We ran r2SCAN+rVV10 on Pt (111) grown on Ta (111), lattice match 3 and found that its work of interfacial separation is 6.01 J/m², its shortest nearest-neighbor distance across the interface is 2.54 angstrom and its contact potential difference (CPD) is 1.83 eV.